Calculated properties

## tetragonal InGaB2N4 (I-42m, no. 121), under 4.5 GPa
LAK results
theoretical band gap: 2.78 eV

## tetragonal Tl4GeSb2Te (I-42m, no. 121)
PBEsol results
remark: metallic, and in good metals electrons carry most of the heat; the lattice part leaves out scattering by electrons, so may be too high
lowest optical phonon at the zone centre (negative if imaginary): 18.45 cm⁻¹
mean lattice thermal conductivity at 300 K: 1.663 W/(m K)
lattice thermal conductivity across the c axis at 300 K: 1.784 W/(m K)
lattice thermal conductivity along the c axis at 300 K: 1.420 W/(m K)
mean lattice thermal conductivity at 300 K with a single isotope of each element: 1.664 W/(m K)

## orthorhombic Al5Ge (Cmmm, no. 65)
SG4 results
lowest optical phonon at the zone centre (negative if imaginary): 68.47 cm⁻¹

## rhombohedral ZnPbF6 (R-3, no. 148)
DD-PBE0 results
theoretical smallest direct gap: 4.635 eV